First-principles data

| Compound | Case | Functional | Remark | Result |
|---|---|---|---|---|
| HCOOH* → COOH* + H* on Ir(111) precovered with 3.9 CO/nm² | A = 1.03 nm² | RPBE//rev-vdW-DF2 | any barrier to entering the layer is left out | ETS relative to the gas-phase reactant 1.11 eV |
| reaction Ru(dmpd)2* → Ru(dmpd)* + dmpd* on Ru(10-15) precovered with 5.9 NH per nm² | 1.69 nm² cell, dmpd: 2,4-dimethylpentadienyl | RPBE//rev-vdW-DF2 | the layer rearranges into a higher form than its reference, and a lower one may exist; the search may have missed a lower arrangement of the layer; DFT didn't follow the whole path; the top lies below the separated reactants or products | ETS relative to the gas-phase reactant 1.70 eV |
| Si3H8(ad) → SiH3SiH2SiH2(ad) + H(ad) on Ni/Si-terminated NiSi(111) precovered with 6.9 × 10¹⁴ Cl atoms/cm² | A = 1.16 nm² | optB88-vdW//rev-vdW-DF2 | the same calculation in rev-vdW-DF2 missed its lab check on clean surfaces' barriers; any barrier to entering the layer is left out | ETS relative to the gas-phase reactant -0.18 eV |
| Rh(CH2CHCH2)(CO)2* → Rh(CH2CHCH)(CO)2* + H* step on RhSi(011) with Si termination, MnP prototype, axes b < a < c, and 20.2 Rh per nm² preadsorbed | A = 1.58 nm² | RPBE//rev-vdW-DF2 | the barrier may be too high, as the path starts above the reactants' lowest state | ETS relative to the gas-phase reactant -1.66 eV |
| reaction SiH4* → SiH3* + H* on Si-terminated IrSi(011) (axes b < a < c) precovered with 4.4 PF3 per nm² | A = 1.57 nm² | RPBE//rev-vdW-DF2 | the saddle is mainly another motion than the bond's breaking | ETS relative to the gas-phase reactant 0.73 eV |
| decomposition of adsorbed AlH2(hfac) to adsorbed AlH2 and adsorbed hfac on Cu(111) | hfac: hexafluoroacetylacetonate | rev-vdW-DF2 | this method missed its lab check; DFT didn't follow the whole path | ETS relative to the gas-phase reactant 0.37 eV |
| the reaction MoH2(EtCp)2* → MoH2(EtCp)* + (EtCp)* on Mo(110) precovered with 9.1 O per nm² | 1.75 nm² cell | RPBE//rev-vdW-DF2 | - | ETS relative to the gas-phase reactant -0.39 eV; ΔETS relative to the clean surface (gas-phase reference for both) 1.36 eV |
| the reaction Co(EtCp)2* → Co(cyclo[C(CHCH3)CHCHCHCH])(EtCp)* + H* on Si-terminated CoSi2(111) precovered with 8.1 H per nm² | 1.49 nm² cell | RPBE//rev-vdW-DF2 | the layer has a lower arrangement that the search missed; any barrier to entering the layer is left out | ETS relative to the gas-phase reactant 1.34 eV |
| splitting of surface-bound SiBrI3 into surface-bound SiBrI2 and one iodine adatom on the silicon/titanium-terminated (131) face of C54 TiSi2 (a-axis shortest, c-axis longest) | - | rev-vdW-DF2 | this method missed its lab check; it probably has a faster way to split; an earlier saddle may be higher; a reactant or product has no intact minimum; further bonds break past the saddle | ETS relative to the gas-phase reactant -3.18 eV |
| dissociation of MoO2Br2* into MoOBr2* and O* on the Si-terminated (112) surface of tetragonal MoSi2 precovered with 12.1 O atoms/nm² | A = 1.24 nm² | rev-vdW-DF2 | this method missed its lab check on clean surfaces' barriers; the layer has a lower arrangement that the search missed; the surface itself rearranges; may include a further rebuilding of the surface; any barrier to entering the layer is left out; only an estimate, as no saddle converged | ETS relative to the gas-phase reactant -0.72 eV |
| the reaction Rh(Me-amd)(CO)2* → Rh(CH3NC(CH3)NCH2)(CO)2* + H* on Rh(111) precovered with 10.2 Si per nm² | 1.57 nm² cell, Me-amd: N,N'-dimethylacetamidinate | r2SCAN+rVV10//rev-vdW-DF2 | the same calculation in rev-vdW-DF2 missed its lab check on clean surfaces' barriers; the slab's lower magnetic state isn't used | ETS relative to the gas-phase reactant -2.58 eV |
| reaction Co(acac)2* → Co(acac)* + acac* on Co/Si-terminated CoSi(100) precovered with 14.1 Si per nm² | 1.56 nm² cell, acac: acetylacetonate | RPBE//rev-vdW-DF2 | the surface itself rearranges; DFT didn't follow the whole path | ETS relative to the gas-phase reactant 0.80 eV |
| dissociation of adsorbed AlCl3 into adsorbed AlCl2 and Cl on the Ti-covered, Al-terminated Al3Ti(110) surface (17.9 Ti nm⁻²) | A = 1.4 nm² | RPBE//rev-vdW-DF2 | the surface itself rearranges; the program warned about an electronic state | ETS relative to the gas-phase reactant -2.47 eV; ΔETS relative to the clean surface (gas-phase reference for both) -1.50 eV |
| reaction SiH3N(CH3)2* → N(CH3)2* + SiH3* on Si-terminated PtSi(011) (axes b < a < c) precovered with 3.8 N(CH3)2 per nm² | A = 1.58 nm² | rev-vdW-DF2 | this method missed its lab check on clean surfaces' barriers; any barrier to entering the layer is left out | ETS relative to the gas-phase reactant 0.08 eV |
| elementary step RuH2(PF3)4* → RuH(PF3)4* + H* on the H-precovered (13.6 per nm²) Al-terminated RuAl(100) surface | A = 1.61 nm² | r2SCAN+rVV10//rev-vdW-DF2 | the same calculation in rev-vdW-DF2 missed its lab check on clean surfaces' barriers; any barrier to entering the layer is left out; only an estimate, as no saddle converged | ETS relative to the gas-phase reactant -1.22 eV |
| HI* → H* + I* on IrAl(110) (Al/Ir-terminated) with 4.9 I/nm² preadsorbed | A = 1.02 nm² | optB88-vdW//rev-vdW-DF2 | the same calculation in rev-vdW-DF2 missed its lab check on clean surfaces' barriers; any barrier to entering the layer is left out | ETS relative to the gas-phase reactant -0.42 eV |
| reaction Ni(EtCp)2* → Ni(EtCp)* + (EtCp)* on Al/Ni-terminated NiAl(110) precovered with 11.0 H per nm² | A = 1.64 nm² | r2SCAN+rVV10//rev-vdW-DF2 | the same calculation in rev-vdW-DF2 missed its lab check on clean surfaces' barriers; any barrier to entering the layer is left out | ETS relative to the gas-phase reactant -0.02 eV |
| elementary step WCl6* → WCl5* + Cl* on tetragonal WSi2(112) (Si termination) with N(CH3)2 pre-adsorbed at 3.2 per nm² | A = 1.24 nm² | RPBE//rev-vdW-DF2 | any barrier to entering the layer is left out; the top lies below the separated reactants or products | ETS relative to the gas-phase reactant -0.20 eV |
| reaction ScCp2Cl* → Sc(cyclo[CCHCHCHCH])CpCl* + H* on Al/Sc-terminated Al3Sc(111) precovered with 2.5 (Cp) per nm² | A = 2.03 nm² | rev-vdW-DF2 | this method missed its lab check on clean surfaces' barriers; the surface itself rearranges; any barrier to entering the layer is left out | ETS relative to the gas-phase reactant 0.20 eV |
| dissociation of adsorbed TaCl5 into adsorbed TaCl4 and Cl on the H-covered, Al-terminated Al3Ta(110) surface (17.2 H nm⁻²) | A = 1.4 nm² | optB88-vdW//rev-vdW-DF2 | the same calculation in rev-vdW-DF2 missed its lab check on clean surfaces' barriers; the surface itself rearranges; the search may have missed a lower arrangement of the layer; may include a further rebuilding of the surface; any barrier to entering the layer is left out | ETS relative to the gas-phase reactant -1.62 eV |
| reaction Al(N(CH3)2)3* → Al(N(CH3)2)2* + N(CH3)2* on Al-terminated θ-CuAl2(001) precovered with 2.2 acac per nm² | 1.83 nm² cell, acac: acetylacetonate | RPBE//rev-vdW-DF2 | the layer has a lower arrangement that the search missed; the surface itself rearranges; the layer rearranges into a higher form than its reference, and a lower one may exist | ETS relative to the gas-phase reactant 2.93 eV; ΔETS relative to the clean surface (gas-phase reference for both) 3.41 eV |
| elementary step *SiI3CH3 → *SiI2CH3 + *I over Sc/Si-terminated ScSi(010) (lattice parameters ordered c < a < b) | - | r2SCAN+rVV10//rev-vdW-DF2 | the same calculation in rev-vdW-DF2 missed its lab check; it probably has a faster way to split; an earlier saddle may be higher; a reactant or product has no intact minimum | ETS relative to the gas-phase reactant -2.86 eV |